Compound, Space group, System, Theory, Result
InScLa2N4, P4/mmm, constrained to the Y2ScInN4 lattice, r2SCAN meta-GGA, "near-Fermi-level density of states (DOS, window half-width ≈ 0.2 eV) 0.166 states/eV per atom"
Y2CN2O2, P63/mmc, +2.25% [0001] uniaxial strain, GGA-PBEsol, "ΔE vs. the undeformed cell 4.027 meV per atom; σ (uniaxial, tension positive) 4.211 GPa"